Computed values

At the transition-state theory on RPBE//r2SCAN+rVV10 level, the reaction Ga-O-H* + GaMe3 → Ga-O-GaMe2* + CH4 (next cycle's ligand exchange; following O-H* + GaMe3 → O-GaMe2* + CH4 and then O-GaMe2* + H2O → O-GaMe(OH)* + CH4 and then O-GaMe(OH)* + H2O → O-Ga(OH)2* + CH4; the grafted Ga is bonded to one O and one OH of the surface) on (101)-oriented alpha-cristobalite SiO2 with a silanol number of 4.9 OH/nm2 (all single silanols) (1.63 nm² supercell) (remark: r2SCAN+rVV10 missed its lab check on barriers; a higher saddle may lie on the way; a lower path may exist; the starting surface has a lower form) shows a log10 of the barrier-crossing rate in s⁻¹ per vacant site from the gas phase at 100 °C and 1 Torr of -9.9, a log10 of the barrier-crossing rate in s⁻¹ per vacant site from the gas phase at 200 °C and 1 Torr of -7.6, a log10 of the barrier-crossing rate in s⁻¹ per vacant site from the gas phase at 300 °C and 1 Torr of -6.1 and a log10 of the barrier-crossing rate in s⁻¹ per vacant site from the gas phase at 400 °C and 1 Torr of -5.0.

At the transition-state theory on RPBE//r2SCAN+rVV10 level, the etch step (*Ge)3Ge(CH3) + HCl(g) → (*Ge)2GeCl(CH3) + *GeH (HCl breaking the Ge-Ge back bond) on (111) surface of germanium with one H atop every top-layer Ge atom (1.25 nm² surface cell) (remark: r2SCAN+rVV10 missed its lab check on barriers; a lower path may exist) shows a log10 r (r in s⁻¹ per free site) from the gas phase at 1 Torr, 25 °C of -32.0, a log10 r (r in s⁻¹ per free site) from the gas phase at 1 Torr, 250 °C of -17.1 and a log10 r (r in s⁻¹ per free site) from the gas phase at 1 Torr, 600 °C of -9.0.